At the r2SCAN level, rubidium sodium neptunium fluoride (RbNaNpF6) (P-31c) shows a ΔE_hull of 56 meV/atom, a cohesive energy per atom of 4.83 eV/atom, a density ρ of 4.16 g/cm^3 and a formation energy per atom including spin-orbit coupling of -3.561 eV/atom. According to r2SCAN, the Sr-Ir-Ga compound SrIr4Ga6 (P-6m2) has a V_zz at the Sr nucleus of -4.44 ×10²¹ V/m², a Sr quadrupolar asymmetry parameter η_Q of 0.00, an unsigned quadrupole coupling constant (QCC) of Sr of 32.7 MHz and a highest Sr NQR frequency of 5.46 MHz. At the r2SCAN level, the Ca-Rh compound CaRh2 (Fd-3m) shows a ratio of absorption cross-section to particle volume for a small sphere suspended in water at wavelengths of 400 to 700 nm of 17 μm²/μm³ and a ratio of absorption cross-section to particle volume for a small sphere suspended in water at wavelengths of 700 to 1350 nm of 2.7 μm²/μm³. According to r2SCAN, zirconium tin antimonide (Zr5Sn3Sb) (P63/mcm) has a heat of formation of -0.69 eV/atom. At the r2SCAN level, the Y-Ni-Zn-Ga compound YNiZnGa2 (I-4m2) shows a plasma frequency of 5.44 eV, a Fermi velocity v_F (rms) of 5.78 ×10⁵ m/s, a resistivity–mean free path product (ρλ) of 10.5 ×10⁻¹⁶ Ω m², a plasma frequency along the direction where it is lowest of 5.31 eV, a maximum Drude plasma frequency of 5.70 eV and a best-axis ρλ of 9.94 ×10⁻¹⁶ Ω m². At the r2SCAN+U+rVV10 level, rubidium cobalt iron bromide (RbCoFe2Br8) (P1) shows a V_zz at the Rb nucleus of -3.48 ×10²¹ V/m², a Rb quadrupolar asymmetry parameter η_Q of 0.39, an unsigned quadrupole coupling constant (QCC) of Rb of 11.2 MHz, a highest Rb NQR frequency of 5.77 MHz, a V_zz at the Co nucleus of 7.80 ×10²¹ V/m² and a Co quadrupolar asymmetry parameter η_Q of 0.10. At the r2SCAN+U level, nickel gallium vanadium oxide (NiGa2VO6) (C2/c) shows a mean Bader charge on nickel atoms of 1.35 e, a mean Bader charge on gallium atoms of 1.95 e, a mean Bader charge on vanadium atoms of 2.26 e and a mean Bader charge on oxygen atoms of -1.25 e. According to r2SCAN+rVV10 shifted to the HSE06 gap, C5H7N5O2S (P21/c) has an index of refraction at 589 nm for light polarized perpendicular to the ab-plane of 1.61, a refractive index along the a axis at 589 nm of 1.75 and a b-axis refractive index at 589 nm of 1.83. According to r2SCAN, Tm3FeSi3 (C2/m) has a density of states at the Fermi level of 0.45 per eV per atom. At the r2SCAN level, perovskite MgNi3C shows a mean Bader charge on magnesium atoms of 1.60 e, a mean Bader charge on nickel atoms of -0.16 e and a mean Bader charge on carbon atoms of -1.13 e. At the r2SCAN level, Ba3Zn4Al4 (I-43m) shows an imaginary part of the dielectric constant due to interband transitions at 0.5 eV of 35, an imaginary part of the dielectric constant due to interband transitions at 0.75 eV of 56, an imaginary part of the dielectric constant due to interband transitions at 1 eV of 44, an imaginary part of the dielectric constant due to interband transitions at 1.25 eV of 25, an imaginary part of the dielectric constant due to interband transitions at 1.5 eV of 21 and an imaginary part of the dielectric constant due to interband transitions at 2 eV of 18. According to HSE06, thallium silver selenide (TlAgSe) (P-6m2) has a computed VBM–CBM gap of 0.11 eV.